Simulation summary

Task: estimate the r2SCAN+rVV10 result for Rb<sub>3</sub>GeTe<sub>3</sub> (C2/c).
Answer: bulk modulus 14 GPa

When InP (F-43m) is measured, the surface energy is 0.86 J/m² (single crystal, (110) face, indentation bend fracture).
Q: What does r²SCAN give for the (2 1 0) face of zinc-blende InP (F-43m)?
A: The surface energy is 0.93 J/m2.

Task: estimate the the study of doping limits (r2SCAN+rVV10, against HSE06's band edges) result for CuBe<sub>2</sub>GaTe<sub>4</sub> (I-4).
Answer: p-type doping limit above the valence-band top 0.02 eV, n-type doping limit below the conduction-band bottom 0.63 eV and higher doping limit 0.63 eV

Task: estimate the r2SCAN+rVV10 result for RuGa<sub>2</sub> (Fddd).
Answer: elongation of the equilibrium shape 1.1, flatness of the equilibrium shape 1.02, share of the equilibrium shape on its main form of face 29 %, mean surface energy of the equilibrium shape 2.05 J/m², formation energy of a 5 nm particle -0.233 eV per atom and sphericity of the equilibrium shape 0.96

In experiments on SiO2 (quartz, P3121), the band gap is 9.0 eV (approximate).
Q: What does an optimally tuned hybrid give for SiO<sub>2</sub> (I-42d)?
A: The calculated band gap is 10.46 eV.

Task: estimate the r²SCAN result for the (1 0 -2) face of AuRuTe<sub>4</sub> (P2/m).
Answer: work function 5.25 eV

Q: What does r²SCAN give for D022 TaAl<sub>3</sub> (I4/mmm)?
A: The mean energy of a set of vacancies is 1.68 eV.

Q: What does r²SCAN give for the (1 1 1) face of La<sub>3</sub>Sn (Pm-3m)?
A: The work function is 3.09 eV.

Q: What does r2SCAN+rVV10 give for the (021) surface of Ag2Se (P212121)?
A: The surface energy is 0.59 J/m2.

Task: estimate the HSE06+D3 result for Ga2BiAs (I-42d).
Answer: magnetic moment 0.00 μB/atom

Q: What does r²SCAN give for the (20-21) face of HfZr<sub>4</sub>N (P6<sub>3</sub>/mmc)?
A: The surface energy is 1.88 J/m2.

Task: estimate the r2SCAN+rVV10 result for the (1 1 0) face of CaPd<sub>2</sub>P<sub>2</sub> (I4/mmm).
Answer: surface energy 1.23 J/m2

Task: estimate the r²SCAN result for TiPd<sub>2</sub>Cu (Pmmn).
Answer: bulk modulus 182 GPa

Q: What does r²SCAN give for CaCu<sub>4</sub>Sn<sub>2</sub> (I4/mcm)?
A: The shear modulus is 32 GPa and the Young's modulus is 86 GPa.

Task: estimate the r²SCAN result for Sc<sub>2</sub>SiSe (Cmcm).
Answer: volume 19.2 Å³/atom

Q: What does r²SCAN give for HfCuGe (I4/mmm)?
A: The spin polarisation of the current, negative for the minority spin is 0.00 %, the lowest plasma frequency of any direction is 3.90 eV, the highest plasma frequency of any direction is 4.62 eV, the resistivity times mean free path is 18.2 10⁻¹⁶ Ω m², the resistivity times mean free path, along the best axis is 16.6 10⁻¹⁶ Ω m² and the resistivity times mean free path, along the worst axis is 22.5 10⁻¹⁶ Ω m².

Experiment gives AgAlSnSe4 (tetragonal) a band gap of 1.85 eV.
Task: estimate the HSE06 result for AgAlSnSe<sub>4</sub> (I-4).
Answer: calculated least direct gap 2.10 eV and calculated band gap with spin-orbit coupling 1.98 eV

Q: What does HSE06 give for MnSiF<sub>6</sub> (R-3)?
A: The calculated band gap is 6.87 eV.

Q: What does r²SCAN give for the (1 2 -1) face of Sr<sub>8</sub>Hf<sub>7</sub>WN<sub>16</sub> (C2/m)?
A: The surface energy is 0.80 J/m2.

Task: estimate the r²SCAN result for Ta<sub>36</sub>Al<sub>12</sub>BC<sub>12</sub> (P1) (non-spin-polarized).
Answer: volume 14.7 Å³/atom

Task: estimate the r²SCAN result for LuBi<sub>7</sub>V<sub>24</sub>O<sub>72</sub> (C2).
Answer: formation energy -2.33 eV/atom

Task: estimate the HSEsol result for Be<sub>7</sub>CdSn<sub>8</sub>Sb<sub>16</sub> (I-4).
Answer: calculated band gap 0.53 eV

Q: What does r2SCAN+D4 give for Sb<sub>3</sub>Se<sub>2</sub> (C2/m)?
A: The density is 5.98 g/cm³ and the energy above competing phases is 10 meV/atom.

Q: What does r²SCAN give for BiCuPtS<sub>2</sub> (Cmc2<sub>1</sub>)?
A: The magnetic moment is 0.00 μB/atom.

Q: What does r²SCAN give for NaTlBaO<sub>3</sub> (Cc)?
A: The density is 7.01 g/cm³, the energy above competing phases is -1 meV/atom and the cohesive energy is 4.02 eV/atom.

Q: What does RPBE give for the (010) surface of Tb3PSe2 (Immm)?
A: The adsorption energy of N by RPBE is 0.21 eV.

Task: estimate the RPBE result for the (0 0 1) face of GdIrCu (Imma).
Answer: adsorption energy of H by RPBE -0.65 eV, adsorption energy of CO by RPBE -2.553 eV and adsorption energy of H less that of CO by RPBE 1.91 eV

Q: What does HSE06 give for ordered Hf<sub>0.5</sub>Zr<sub>0.5</sub>O<sub>2</sub> (P2<sub>1</sub>/c)?
A: The calculated band gap is 5.39 eV.

Q: What does r²SCAN give for Sr<sub>3</sub>Rh(CN)<sub>3</sub> (P6<sub>3</sub>/m)?
A: The density is 3.98 g/cm³, the energy above competing phases is -46 meV/atom and the cohesive energy is 5.53 eV/atom.

Task: estimate the HSE06 result for SrCd<sub>3</sub>O<sub>4</sub> (C2/m).
Answer: calculated least direct gap 2.01 eV, density 7.29 g/cm³ and energy above competing phases 10 meV/atom

Task: estimate the HSE06 result for Sr<sub>4</sub>AlTi<sub>2</sub>NbO<sub>12</sub> (I4/mmm).
Answer: calculated band gap with spin-orbit coupling 3.45 eV

Q: What does the study of a defect (r2SCAN+rVV10, against HSE06's band edges) give for Ti at the Ni position (Ti<sub>Ni</sub>) in O1-NiO<sub>2</sub>?
A: The defect's formation energy in mid-gap, under the growth that favours it is 1.34 eV.